r2SCAN ΔSCF on r2SCAN+rVV10 geometries gives a B atom (bonded to 3 F, and to O of the surface) of intact adsorbed BF3 on clean anatase-TiO₂(101) slab (0.86 nm⁻² coverage) (remark: its lab check passed, but had no case like this) a B 1s binding energy (referenced to the vacuum level of the adsorbate-free surface, calibrated to one measured line) of 199.05 eV. r2SCAN+rVV10 predicts that a gain peak (mostly the twist of CH2 bonded to C and O) in the infrared difference spectrum (after less before, reacting groups only, field normal to the surface, 20 cm-1 line width) of the step O-HfCl3* + glycol → O-HfCl2(OCH2CH2OH)* + HCl (earlier: HfCl4 binds at O-H and loses Cl as HCl) on alpha-cristobalite SiO₂ (101) surface carrying 4.9 × 10¹⁴ single silanols/cm² (1.6 nm² supercell) (remark: not checked against measurements; the product may have lower forms) has an IR intensity gain per cell, expressed as a single line of equal peak height of 3.8 km/mol. HSE06 predicts that interstitial hydrogen in amorphous indium silicon oxide (In:Si = 5:1) (model 4 (155 atoms/cell), Fermi level at E_C, reservoir ½H₂) (remark: a learned potential made the glass; not checked against measurements) has an E_f at the most stable site (q = +1) of -1.28 eV and a formation energy at the most stable site in charge state -1 (hydride only at charge -1) of 0.82 eV. PBEsol ΔSCF on r2SCAN+rVV10 geometries predicts that a C atom (in C9H24N3Zr; bonded to 3 H and N; one of 3 alike) of the adsorbed product of the step N-H* + Zr(NEtMe)4 → N-Zr(NEtMe)3* + HNEtMe on Si₃N₄(0001) (β phase, NH₂: 6.0 nm⁻², NH: 6.0 nm⁻²) (0.67 nm⁻² coverage) (remark: not checked against measurements; the product may have lower forms) has a carbon 1s core-level binding-energy shift relative to gas-phase TEMAZ C bonded to 3 H and N, averaged over 4 atoms of -1.58 eV. rev-vdW-DF2 gives an adsorbed I atom on the Si-terminated NiSi₂(111) surface precovered with 8.7 Cl atoms/nm² (1.15 nm² surface supercell) (remark: the surface itself rearranges; the layer rearranges into a higher form than its reference, and a lower one may exist) a net adsorbate charge (Bader partitioning of the electron density) of -0.35 e, an adsorption-induced work function change of -0.16 eV and a highest harmonic wavenumber of the adsorbate of 137 cm⁻¹. ωB97M-V//r2SCAN+rVV10 predicts that the reaction Zr* + CO(g) → Zr(CO)* at a top Zr atom (originally bonded to 6 F) on amorphous ZrF4 (1.39 nm² cell) (remark: not checked against measurements; one site of one small amorphous model) has a reaction energy of ligand uptake of -0.31 eV. rev-vdW-DF2 gives the decomposition of surface-bound AlF₃ to surface-bound AlF₂ and fluorine adatom on Rh(100) (remark: this method puts whole depositions too far uphill) an energy of reaction with all species adsorbed separately of 0.74 eV. HSE06 predicts that N-decorated O vacancy near the interface of amorphous SiO₂ on amorphous InGaZnO₄ (interface model 2) (1.3 Å from interface 2 on the amorphous InGaZnO₄ side) (remark: one site in one model; a lower structure may be missing; includes a wider rearrangement of the stack; an unsure charge correction; not checked against measurements) has a reaction energy for defect passivation using N₂ molecules as source or sink of atoms, Fermi level at the middle of the amorphous InGaZnO₄ band gap (exothermic negative) of 1.02 eV and a ΔE of the reaction defect + NH₃ → passivated defect + 3/2 H₂ at E_F = midgap of amorphous InGaZnO₄ (ΔE < 0 exothermic) of 2.13 eV. HISS predicts that an Al vacancy near the interface of SiO₂ on polar Al₀.₂₅Ga₀.₇₅N surfaces (5.8 Å into the Al0.25Ga0.75N from interface 1, the metal face, (0001), of Al0.25Ga0.75N against SiO2, at a site bonded to 4 N, Fermi level at the VBM of Al0.25Ga0.75N, against fcc Al) (remark: one site in one model; a broken-symmetry spin state; a hybrid's energy for a metal is a doubtful reference; not checked against measurements) has a ΔE_f, charge state +1 of 8.49 eV. HISS gives an O vacancy with added F near the interface of nitrided SiO2 on the polar faces of 4H-SiC (depth 0.9 Å in the nitrided amorphous SiO₂ from interface 1 with the Si-face (0001) 4H-SiC) (remark: one site in one model; shallow levels aren't counted) a favoured charge state with the Fermi energy at the 4H-SiC VBM of 1 e and a stable charge state at the CBM of 4H-SiC of -1 e. PBEsol on HSE06 geometries predicts that a Ti–vacancy defect pair (Ti_Hf–V_Si) in hafnon (HfSiO₄) (charge -1, spin 1/2, about C2v symmetry, nucleus: Hf with 8 O at 2.10 to 2.26 Å, 4.78 Å from the atom with the most spin, mean of 2 alike) has a spin-up minus spin-down electron count in the atom's Voronoi cell of -0.001 electrons. RPBE//rev-vdW-DF2 gives the reaction ZrCl4(g) + 13/6 [AlCl3]2(g) + 13/2 H2(g) → ZrAl3(s) + 4/3 AlCl3(g) + 13 HCl(g) (remark: this method missed its lab check, putting depositions too far uphill) a reaction energy (electronic) of 14.24 eV, a Gibbs free energy change at 200 °C for gaseous reactants and products each at 1 bar of 10.90 eV, a Gibbs free energy change at 300 °C for gaseous reactants and products each at 1 bar of 10.22 eV and a Gibbs free energy change at 400 °C for gaseous reactants and products each at 1 bar of 9.55 eV. LAK on r2SCAN geometries gives a Zn atom (bonded to 5 O at 1.95 to 2.24 Å) in amorphous In-Ga-Zn-O (In:Ga:Zn = 5:1:6) (defect-free, melt-quenched sample 5) (remark: such values missed their lab check; a learned potential made the glass; the sign means little, as η is near 1) a ⁶⁷Zn C_Q of 25.3 MHz. r2SCAN+rVV10//rev-vdW-DF2 predicts that the reaction Ru(C2H4)Cl3* → RuCl3* + C2H4* on Al/Ru-terminated RuAl(110) (remark: this method puts whole depositions too far uphill; the slab's lower magnetic state isn't used) has an energy of reaction with all species adsorbed separately of 0.15 eV. PBEsol on r2SCAN geometries predicts that amorphous Ta₂O₅ with one added Ni atom (in the 0 charge state, mean over the most stable site of each cell) (remark: not checked against measurements; a learned potential made the glass) has a solution energy relative to bulk Ni of 1.46 eV and an insertion energy relative to an isolated Ni atom of -4.00 eV. rev-vdW-DF2 gives the reaction Ir(EtCp)(cod)* → Ir(cyclo[C(CHCH3)CHCHCHCH])(cod)* + H* on Ir(211) precovered with 7.7 O per nm² (1.82 nm² cell, cod: 1,5-cyclooctadiene) a C-H bond length in the transition state (breaking bond) of 1.64 Å, an absolute value of the transition-state imaginary frequency, frozen slab of 517 cm⁻¹, a transition-state net Bader charge of the adsorbate of 0.85 e and a ZPE correction to E_a,fwd of -0.15 eV. LAK on r2SCAN geometries predicts that an O atom (neighbours Zn at 1.94 Å (which has 4 O), Ga at 1.96 Å (5 O), Zn at 2.03 Å (4 O), Zn at 2.06 Å (5 O); 3.04 Å from the defect) at an O vacancy holding one H (charge +1; as H on metal; the missing O was bonded to 1 In and 2 Zn; nearest metals Zn at 1.8 Å, In at 2.0 Å, Zn at 2.6 Å, Zn at 3.4 Å and Zn at 3.4 Å) in amorphous In-Ga-Zn-O (In:Ga:Zn = 2:1:3) (remark: such values missed their lab check; a learned potential made the glass) has a ¹⁷O quadrupolar coupling constant C_Q of -2.56 MHz and an asymmetry parameter η of the electric field gradient tensor of 0.64. ωB97M-V/SMD//B3LYP-D4 with no outer waters predicts that the formation of [Pt(C₂H₈N₂)₂]²⁺ from [Pt(C₂H₈N₂)(H₂O)₂]²⁺ and C₂H₈N₂ with release of 2 H₂O in aqueous solution (ligand, in any protonation state: ethylenediamine) (remark: this method missed its lab check; the method's mean absolute error on like measurements is 9.3 log units) has a log10 of the association constant at 25 °C of 29.1 and a standard reaction Gibbs energy at 25 °C of -166.1 kJ mol⁻¹. r2SCAN gives a Ga atom (bonded to 5 O; 3.61 Å from the defect) at interstitial H (charge -1; as H on metal; nearest metals Ga at 1.6 Å, Ga at 2.3 Å, Ga at 2.6 Å, Ga at 3.0 Å and Ga at 3.2 Å) in amorphous ternary oxide containing gallium and zinc in a mole ratio of 5 to 1 (remark: such values missed their lab check; a learned potential made the glass; usually not the lowest form at this charge) a ⁷¹Ga C_Q of 14.5 MHz and an asymmetry parameter η of the electric field gradient tensor of 0.29. a mean-field microkinetic model on RPBE//rev-vdW-DF2 (worse than guessing on published processes) gives thermal ALD of W on W(110) from WF6, then Si2H6 (doses: 10 Pa for 2 s then 100 Pa for 10 s, with 5 s purges) (remark: this model missed its lab check; some by-products' volatility is assumed) an onset temperature of the ALD window in a scan from 50 to 400 °C of 150 °C and an upper edge of the ALD window within the scanned range of 50 to 400 °C of 400 °C. rev-vdW-DF2//r2SCAN+rVV10 gives the etch step NF3(g) → F (on 1 In) + NF2 (on 1 As) (NF3 breaking its N-F bond) on clean (110) facet of In₀.₅Ga₀.₅As (1.46 nm² supercell) (remark: not checked against measurements; the alloy is an ordered stand-in) an E_ads = E(surface + reactant) − E(surface) − E(reactant) of -0.15 eV and an E(product) − E(separated reactants) of -1.78 eV. r2SCAN with HSE06 band edges predicts that substitutional Ca on the Ga site (Ca_Ga) in GaAl₇N₈ (Cm) (atomically ordered alloy) (remark: a further charge may be stable; this method missed its lab check) has a max. stable charge state q of 0.00 e and a lowest stable charge state of -1 e. RPBE predicts that interstitial N at the coincidence interface of tetragonal MoSi2(110) with O-terminated α-quartz SiO2(0001) (Γ = 1/1.59 atoms/nm², 9:7 interface supercell, twisted by 19°, SiO₂ lattice strained 4.4% and 4%) (remark: not checked against measurements; an idealized interface, with no sites tried inside the SiO2; the partner has distorted) has an energy of the solute at its most stable segregation site minus that at an interstitial site in bulk MoSi₂ of -3.66 eV. transition-state theory on r2SCAN+rVV10 gives a single Si adatom on bare TiC(100) (remark: this method missed its lab check on barriers) a Γ_hop per path in the easiest direction at 25 °C of 1.3e+08 s⁻¹, a Γ_hop per path in the easiest direction at 100 °C of 9.3e+08 s⁻¹, a Γ_hop per path in the easiest direction at 250 °C of 8.7e+09 s⁻¹ and a Γ_hop per path in the easiest direction at 400 °C of 3e+10 s⁻¹.